Simulation summary

HSE06 on r²SCAN geometries run on amorphous Ga-Zn-O with Ga:Zn = 2:1, O atom (bonded to 3 Ga and 1 Zn; 3.81 Å from the defect) at an O vacancy holding two H (charge +2; as one H on metal and a hydroxyl; the missing O was bonded to 2 Ga and 2 Zn; nearest metals Ga at 1.7 Å, Ga at 2.3 Å, Zn at 2.4 Å, Zn at 2.5 Å and Ga at 3.5 Å) (remark: such values missed their lab check; a learned potential made the glass) finished: quadrupole coupling C_Q of ¹⁷O = 3.99 MHz
LAK on r²SCAN geometries run on amorphous In-Ga-O with In:Ga = 1:2, O atom (bonded to 2 In and 1 Ga; 3.66 Å from the defect) at an O vacancy with one H 3.6 Å away (charge -1; as H on metal; the missing O was bonded to 1 In and 2 Ga; the metals nearest to the vacant site are In at 1.5 Å, Ga at 1.7 Å, In at 2.5 Å, Ga at 3.0 Å and Ga at 3.3 Å) (remark: such values missed their lab check; a learned potential made the glass; metals trap two of the electrons, and in HSE06 such forms are almost never as stable as charge +1) finished: quadrupole coupling C_Q of ¹⁷O = 4.77 MHz
r²SCAN with semicore states run on a-InGaZnO4 cooled at a rate of 3 × 10¹² K/s, O atom (bonded to 2 In, 1 Ga and 1 Zn at 1.96 to 2.47 Å), defect-free quenched configuration #6 (remark: such values missed their lab check; a learned potential made the glass) finished: quadrupole coupling C_Q of ¹⁷O = 5.62 MHz
r2SCAN meta-GGA run on amorphous Ga-Zn-O with Ga:Zn = 1:1, O atom (of a hydroxyl; neighbours Ga at 1.88 Å (which has 5 O), Zn at 2.02 Å (4 O); H at 0.994 Å; 0.99 Å from the defect) at interstitial H (charge +1; as a hydroxyl; nearest metals Zn at 2.2 Å, Ga at 2.3 Å, Zn at 2.4 Å, Zn at 2.6 Å and Ga at 2.6 Å) (remark: such values missed their lab check; a learned potential made the glass; the sign means little, as η is near 1) finished: quadrupole coupling C_Q of ¹⁷O = -4.95 MHz, field-gradient asymmetry η = 0.94
LAK on r²SCAN geometries run on In-Ga-Zn oxide (amorphous, 1:3:6 metal atomic ratio), O atom (bonded to 1 In, 1 Ga and 2 Zn at 1.90 to 2.28 Å), defect-free quenched configuration #5 (remark: such values missed their lab check; a learned potential made the glass) finished: quadrupole coupling C_Q of ¹⁷O = -1.89 MHz
LAK on r²SCAN geometries run on amorphous In-Ga-O with In:Ga = 3:1, O atom (bonded to 3 In; 1.97 Å from the defect) at interstitial H (charge +1; as a hydroxyl; nearest metals In at 2.5 Å, In at 2.7 Å, In at 2.9 Å, In at 3.2 Å and In at 3.3 Å) (remark: such values missed their lab check; a learned potential made the glass) finished: quadrupole coupling C_Q of ¹⁷O = 4.35 MHz
HSE06 on r²SCAN geometries run on amorphous In-Ga-Zn oxide (In:Ga:Zn = 3:1:2), O atom (bonded to 1 In, 1 Ga and 2 Zn; 3.14 Å from the defect) at an O vacancy holding one H (charge -1; as H on metal; the missing O was bonded to 1 In and 2 Zn; nearest metals Zn at 1.8 Å, Zn at 2.0 Å, In at 2.1 Å, In at 3.3 Å and Ga at 3.4 Å) (remark: such values missed their lab check; a learned potential made the glass; it may ionize in a larger cell; metals trap two of the electrons, and in HSE06 such forms are almost never as stable as charge +1) finished: quadrupole coupling C_Q of ¹⁷O = 2.01 MHz
LAK on r²SCAN geometries run on In-Ga-Zn oxide (amorphous, 1:4:1 metal atomic ratio), O atom (bonded to 1 In and 2 Ga at 1.85 to 2.04 Å), defect-free quenched configuration #7 (remark: such values missed their lab check; a learned potential made the glass) finished: quadrupole coupling C_Q of ¹⁷O = 5.15 MHz
r2SCAN meta-GGA run on amorphous In-Zn-O with In:Zn = 1:2, O atom (neighbours Zn at 1.86 Å (which has 4 O), Zn at 1.98 Å (3 O), In at 2.07 Å (5 O); 2.67 Å from the defect) at interstitial H (charge -1; as H on metal; nearest metals Zn at 1.6 Å, In at 2.2 Å, Zn at 2.4 Å, Zn at 3.1 Å and In at 3.3 Å) (remark: such values missed their lab check; a learned potential made the glass; usually not the lowest form at this charge) finished: quadrupole coupling C_Q of ¹⁷O = 3.71 MHz, field-gradient asymmetry η = 0.35
LAK on r²SCAN geometries run on amorphous In-Ga-Zn oxide (In:Ga:Zn = 1:3:2), O atom (bonded to 1 In, 1 Ga and 1 Zn; 2.94 Å from the defect) at an O vacancy with one H 3.8 Å away (charge -1; as H on metal; the missing O was bonded to 3 Ga; the metals nearest to the vacant site are Ga at 1.4 Å, In at 2.1 Å, Zn at 2.4 Å, Ga at 3.3 Å and Ga at 3.4 Å) (remark: such values missed their lab check; a learned potential made the glass; metals trap two of the electrons, and in HSE06 such forms are almost never as stable as charge +1) finished: quadrupole coupling C_Q of ¹⁷O = 4.70 MHz
r²SCAN with semicore states run on In-Ga-Zn oxide (amorphous, 2:3:1 metal atomic ratio), O atom (bonded to 1 In, 1 Ga and 2 Zn at 1.87 to 2.19 Å), defect-free quenched configuration #3 (remark: such values missed their lab check; a learned potential made the glass) finished: quadrupole coupling C_Q of ¹⁷O = 2.44 MHz
r2SCAN meta-GGA run on In-Ga-Zn oxide (amorphous, 1:1:2 metal atomic ratio), O atom (bonded to 3 In and 1 Zn; 2.66 Å from the defect) at interstitial H (charge +1; as a hydroxyl; nearest metals Zn at 2.4 Å, In at 2.6 Å, In at 2.7 Å, Zn at 2.9 Å and Zn at 3.0 Å) (remark: such values missed their lab check; a learned potential made the glass) finished: quadrupole coupling C_Q of ¹⁷O = 2.49 MHz, field-gradient asymmetry η = 0.31